{"formula": "Ca₂FeO₃Br", "sg": "P4/nmm", "xc": "HSE06", "theoretical minimum direct band gap [eV]": 3.91}
{"formula": "Y4IrSn3", "sg": "Pmm2", "xc": "r2SCAN", "imaginary part of the interband dielectric function at 0.5 eV": 66, "imaginary part of the interband dielectric function at 0.75 eV": 46, "imaginary part of the interband dielectric function at 1 eV": 22, "imaginary part of the interband dielectric function at 1.25 eV": 19, "imaginary part of the interband dielectric function at 1.5 eV": 21, "imaginary part of the interband dielectric function at 2 eV": 12}
{"formula": "MnH₂C₆O₄S", "sg": "C2/c", "xc": "r²SCAN + SOC", "magnetocrystalline anisotropy K [MJ/m³]": 0.062, "MCA energy [meV per magnetic atom]": 0.065}
{"formula": "Ag(AsF₆)F", "sg": "Imma", "xc": "r²SCAN shifted to the HSE06 gap", "theoretical absorption onset relative to the band gap [eV]": 0.00, "direct absorption edge (α = 10 μm⁻¹) [eV]": 3.04, "coefficient of direct absorption for 589 nm light [per μm]": 0.00, "photovoltaic efficiency limit of a 0.5 μm film from direct optical transitions [%]": 3.4}
{"formula": "Cs2LiAu3F12", "sg": "R-3", "xc": "r²SCAN shifted to the HSE06 gap", "refractive index for 589 nm light polarised normal to the c axis": 1.61, "refractive index along the c axis at 589 nm": 1.71}
{"formula": "Ge₂AsTe₆", "sg": "C2/c", "xc": "r²SCAN+rVV10", "atomic volume [Å³/atom]": 28.4}
{"formula": "Ba₄MgCd", "sg": "P4/mmm", "xc": "r2SCAN", "⟨V_Bader⟩(Ba) [Å³]": 45.4, "⟨V_Bader⟩(Mg) [Å³]": 56.4, "⟨V_Bader⟩(Cd) [Å³]": 55.0}
{"formula": "Li4Ge9O20", "sg": "C2", "xc": "HSE06", "theoretical energy band gap [eV]": 5.10}
{"formula": "RbH3Cl4", "sg": "R-3c", "xc": "r2SCAN", "ΔE_hull [meV atom⁻¹]": 0.0, "cohesive energy per atom [eV atom⁻¹]": 2.64, "density ρ [g/cc]": 2.06}
{"formula": "LaAg₇Ga₅", "sg": "Imm2", "xc": "r2SCAN", "real relative permittivity (n² − k²) at 633 nm": -18, "imaginary part of the dielectric constant at a wavelength of 633 nm": 22}
{"formula": "Y₂Mg₂Ge₃", "sg": "C2/m", "xc": "r2SCAN", "average interband ε₂ between 800 and 2500 nm": 18}
{"formula": "LiAgBi₂S₄", "sg": "P2/m", "xc": "r²SCAN shifted to the HSE06 gap", "refractive index at 589 nm normal to the bc plane": 3.97, "index of refraction along b at a wavelength of 589 nm": 4.35, "refractive index along the c axis at 589 nm": 4.35}